Simulation summary

Crystal & Symmetry & Case & Theory & Remark & Result \\
\hline
α-Al$_{2}$O$_{3}$ & R$\bar{3}$c, #167 & zinc replacing aluminum complexed with fluorine replacing oxygen, charge +1, spin 1/2, about C1 symmetry, nucleus: O with 3 Al at 1.84 to 1.95 Å and 1 Zn at 1.91 Å, 2.78 Å from the atom with the most spin & HSE06 & - & isotropic ¹⁷O hyperfine constant A$_{iso}$ -4.91 MHz; anisotropic ¹⁷O hyperfine coupling constant b (A∥ = a + 2b) -5.19 MHz; ¹⁷O quadrupolar coupling constant C$_{Q}$ 2.69 MHz; quadrupole asymmetry parameter 0.75; Voronoi spin population of the atom 0.028 electrons; l = 0 projected spin population in the atom's PAW sphere 0.001 electrons \\
beta-Ga2O3 & C2/m & Fe on Ga's site next to Sn on Ga's site, charge +1, spin 5/2, on the Ga site with 6 O at a mean 2.00 Å and the Ga site with 6 O at a mean 2.00 Å, about C1 symmetry, nucleus: O with 3 Ga at 1.87 to 2.08 Å and 1 Fe at 2.12 Å, 2.12 Å from the atom with the most spin & r2SCAN on HSE06 geometries & in a test radical the isotropic part was over 25% off the all-electron value & isotropic ¹⁷O hyperfine constant A$_{iso}$ -10.9 MHz; anisotropic ¹⁷O hyperfine coupling constant b (A∥ = a + 2b) -2.78 MHz \\
hexagonal GeO$_{2}$ & - & nitrogen replacing oxygen complexed with hafnium replacing germanium, charge +1, spin 1, about C1 symmetry, nucleus: O with 1 Ge at 1.73 Å and 1 Hf at 1.92 Å, 2.82 Å from the atom with the most spin & DD-PBE0 on HSE06 geometries & - & isotropic ¹⁷O hyperfine constant A$_{iso}$ -4.63 MHz; anisotropic ¹⁷O hyperfine coupling constant b (A∥ = a + 2b) -1.91 MHz; ¹⁷O quadrupolar coupling constant C$_{Q}$ -4.92 MHz; Voronoi spin population of the atom 0.021 electrons \\
periclase (MgO) & - & copper replacing magnesium, charge 0, spin 1/2, about D4h symmetry, nucleus: O with 1 Cu at 2.03 Å and 5 Mg at 2.11 to 2.17 Å, 2.03 Å from the atom with the most spin, mean of 2 alike & r2SCAN on HSE06 geometries & in a test radical the isotropic part was over 25% off the all-electron value & isotropic ¹⁷O hyperfine constant A$_{iso}$ -43.0 MHz; anisotropic ¹⁷O hyperfine coupling constant b (A∥ = a + 2b) -16.1 MHz \\
monoclinic HfO$_{2}$ & P2$_{1}$/c, #14 & tin replacing hafnium complexed with sulfur replacing oxygen, charge -1, spin 1/2, on the O site with 3 Hf at a mean 2.08 Å, about C1 symmetry, nucleus: O with 3 Hf at 2.07 to 2.12 Å, 5.01 Å from the atom with the most spin & r2SCAN on HSE06 geometries & this charge is never the stable one; in a test radical the isotropic part was over 25% off the all-electron value & isotropic ¹⁷O hyperfine constant A$_{iso}$ -12.7 MHz; anisotropic ¹⁷O hyperfine coupling constant b (A∥ = a + 2b) -3.80 MHz \\
monoclinic ZrO2 & P21/c & Cl on O's site next to N on O's site, charge +1, spin 1/2, on the O site with 3 Zr at a mean 2.09 Å and the O site with 3 Zr at a mean 2.09 Å, about C1 symmetry, nucleus: O with 3 Zr at 2.10 to 2.13 Å, 2.72 Å from the atom with the most spin & DD-PBE0 on HSE06 geometries & this charge is never the stable one & isotropic ¹⁷O hyperfine constant A$_{iso}$ -17.6 MHz; anisotropic ¹⁷O hyperfine coupling constant b (A∥ = a + 2b) -6.45 MHz; ¹⁷O quadrupolar coupling constant C$_{Q}$ 1.52 MHz; Voronoi spin population of the atom 0.040 electrons \\
rutile TiO$_{2}$ & P4$_{2}$/mnm, #136 & oxygen vacancy defect, charge 0, spin 1, about C1 symmetry, nucleus: O with 3 Ti at 1.88 to 1.98 Å, 8.35 Å from the atom with the most spin & r2SCAN on HSE06 geometries & in a test radical the isotropic part was over 25% off the all-electron value & isotropic ¹⁷O hyperfine constant A$_{iso}$ 2.26 MHz; anisotropic ¹⁷O hyperfine coupling constant b (A∥ = a + 2b) -1.25 MHz \\
hexagonal La$_{2}$O$_{3}$ & - & zirconium replacing lanthanum complexed with fluorine replacing oxygen, charge +1, spin 1/2, on the O site with 6 La at a mean 2.73 Å, about C1 symmetry, nucleus: O with 1 Zr at 2.16 Å and 3 La at 2.49 to 2.64 Å, 2.16 Å from the atom with the most spin & HSE06 & - & isotropic ¹⁷O hyperfine constant A$_{iso}$ -14.5 MHz; anisotropic ¹⁷O hyperfine coupling constant b (A∥ = a + 2b) -1.78 MHz; ¹⁷O quadrupolar coupling constant C$_{Q}$ -0.69 MHz; quadrupole asymmetry parameter 0.54; Voronoi spin population of the atom 0.020 electrons; l = 0 projected spin population in the atom's PAW sphere 0.002 electrons \\
ZrHfO$_{4}$ & Pc, #7 & silicon replacing hafnium complexed with lanthanum replacing zirconium, polar orthorhombic phase, Hf and Zr in alternate (001) planes, charge 0, spin 1/2, about C1 symmetry, nucleus: O with 2 Hf at 2.09 to 2.22 Å, 1 O at 2.19 Å and 1 Zr at 2.20 Å, 2.19 Å from the atom with the most spin & PBEsol on HSE06 geometries & a lower, rearranged state exists & isotropic ¹⁷O hyperfine constant A$_{iso}$ -45.3 MHz; anisotropic ¹⁷O hyperfine coupling constant b (A∥ = a + 2b) -56.1 MHz; ¹⁷O quadrupolar coupling constant C$_{Q}$ -4.30 MHz; Voronoi spin population of the atom 0.357 electrons \\
low quartz (SiO$_{2}$) & - & zirconium replacing silicon complexed with gallium replacing silicon, charge 0, spin 1/2, about C1 symmetry, nucleus: O with 1 Ga at 1.93 Å and 1 Zr at 2.05 Å, with the most spin & HSE06 & HSE06, which gave the structure, may spread the hole too far & isotropic ¹⁷O hyperfine constant A$_{iso}$ -40.5 MHz; anisotropic ¹⁷O hyperfine coupling constant b (A∥ = a + 2b) -118 MHz; ¹⁷O quadrupolar coupling constant C$_{Q}$ -13.7 MHz; quadrupole asymmetry parameter 0.21; Voronoi spin population of the atom 0.804 electrons; l = 0 projected spin population in the atom's PAW sphere 0.011 electrons \\
wurtzite ZnO & P63mc & Cu on Zn's site next to Na on Zn's site, charge 0, spin 1, about Cs symmetry, nucleus: O with 1 Cu at 1.93 Å and 3 Zn at 1.99 to 2.02 Å, 1.93 Å from the atom with the most spin & PBEsol on HSE06 geometries & - & isotropic ¹⁷O hyperfine constant A$_{iso}$ -3.98 MHz; anisotropic ¹⁷O hyperfine coupling constant b (A∥ = a + 2b) 4.46 MHz; ¹⁷O quadrupolar coupling constant C$_{Q}$ 1.31 MHz; Voronoi spin population of the atom 0.109 electrons \\
cubic Y2O3 & Ia-3 & Zn on Y's site, charge +1, spin 1, on the Y site with 6 O at a mean 2.28 Å, about C2 symmetry, nucleus: O with 1 Zn at 2.17 Å and 3 Y at 2.32 to 2.38 Å, 2.94 Å from the atom with the most spin, mean of 2 alike & HSE06 & a lower, rearranged state exists & isotropic ¹⁷O hyperfine constant A$_{iso}$ -5.16 MHz; anisotropic ¹⁷O hyperfine coupling constant b (A∥ = a + 2b) 3.35 MHz; ¹⁷O quadrupolar coupling constant C$_{Q}$ -3.61 MHz; quadrupole asymmetry parameter 0.10; Voronoi spin population of the atom 0.076 electrons; l = 0 projected spin population in the atom's PAW sphere 0.002 electrons \\